Computed values

Compound, Case, Theory, Remark, CN_eff (cation layer 7 from the polarization's positive face), CN_eff (cation layer 8 from the polarization's positive face)
a free-standing (101) film of 8 cation layers cut from polar orthorhombic (Pca21) Hf0.5Zr0.5O2, "polar axis c, Hf and Zr in alternate planes, with 1 × (F⁻ added on the positive face and H⁺ added on the negative face) per 37 Å² cell", r2SCAN+rVV10, not checked against measurements, 6.5, 5.0
a free-standing (101) film of 8 cation layers cut from polar orthorhombic (Pca21) HfO2, "polar axis c, with 2 × (O replaced by 2 F) on each face per 36 Å² cell", r2SCAN+rVV10, not checked against measurements; it may have no barrier to the lower form; only metastable, 6.7, 5.3
"slab model of the orthorhombic Pca21 ZrO2 (101) surface (free-standing, 8 cation layers)", "c as the polar axis, biaxial strain of -3%, no adsorbates, positive and negative faces defined by the unrelaxed slab's polarization", r2SCAN+rVV10, "not checked against measurements; the film left that phase as it relaxed, and what it became depends on the search", 6.3, 5.0